Calculated properties

At the r2SCAN+rVV10 level, a tetragonal TiAl(110)/cubic RhSi(110) stack shows a separation work of 2.97 J/m^2, a smallest cross-interface atomic separation of 2.39 Å and a contact potential difference Φ(TiAl) − Φ(RhSi) of -0.90 eV.

According to r2SCAN+rVV10 with HSE06 band edges, orthorhombic Nb3B4(001) on rhombohedral NaErS2(0001) (remark: this method failed a lab check: a barrier's change between two metals on one substrate; 4f levels left out) has a barrier height Φ_Bn of 0.20 eV and a barrier height Φ_Bp of 2.94 eV.

At the r2SCAN with hybrid band edges level, GaN covered by Al0.5Hf0.5O1.27N0.32 (remark: a learned potential made the glass; this method failed a lab check: barrier for electrons) shows a conduction band offset (Al0.5Hf0.5O1.27N0.32 relative to GaN) of 1.818 eV.

According to r2SCAN+rVV10, Co(0001) on NbO(110) (niobium monoxide structure) (remark: this method failed its lab check) has an ideal work of separation (W_sep) of 3.14 J/m^2, a work of adhesion (capped at twice the metal surface energy) of 3.14 J/m^2 and a Young contact angle θ_Y of 77 deg.

At the r2SCAN with hybrid band edges level, 4H-SiC covered by Ca2Nb2O7 (remark: a learned potential made the glass; this method failed a lab check: barrier for electrons) shows a conduction band offset (Ca2Nb2O7 relative to 4H-SiC) of -0.298 eV.

At the HSE06 hybrid DFT level, the TiSi(101)/Si(001) contact (remark: an idealized interface; the same calculation in r2SCAN failed its lab check) shows a Schottky barrier height for electrons, φ_Bn of 0.60 eV and a hole Schottky barrier height of 0.56 eV.

At the r2SCAN+rVV10 level, an orthorhombic SrNbO3(100)/monoclinic Ta2Se3(10-1) stack shows a separation work of 1.10 J/m^2, a smallest cross-interface atomic separation of 2.59 Å and a contact potential difference Φ(SrNbO3) − Φ(Ta2Se3) of -2.32 eV.

At the r2SCAN+rVV10 level, a cubic TaC(100)/tetragonal V8N(100) stack shows a separation work of 4.25 J/m^2, a smallest cross-interface atomic separation of 2.05 Å and a contact potential difference Φ(TaC) − Φ(V8N) of -1.31 eV.